| Compound | Case | Functional | Remark | Net Ir growth per cycle (200 °C) [atoms/nm²] | Net Ir growth per cycle (300 °C) [atoms/nm²] | Net Ir growth per cycle (400 °C) [atoms/nm²] |
|---|---|---|---|---|---|---|
| thermal ALD of Ir on Ir(211) using sequential pulses of Ir(hfac)(CO)2, O3 and H2 | doses: 10 Pa for 2 s then 100 Pa for 10 s then 100 Pa for 10 s, with 5 s purges, hfac: hexafluoroacetylacetonate | a mean-field microkinetic model on RPBE//rev-vdW-DF2 (worse than guessing on published processes) | this model missed its lab check; every site acts as a step edge in the model; the precursor already loosens a ligand as it lands; the model has no sink for the precursor's carbon, so any that stays limits growth; etching; that may be false, as this functional puts deposition too far uphill; etching may be this functional's error | -5.8e+06 | -5.3e+06 | -4.9e+06 |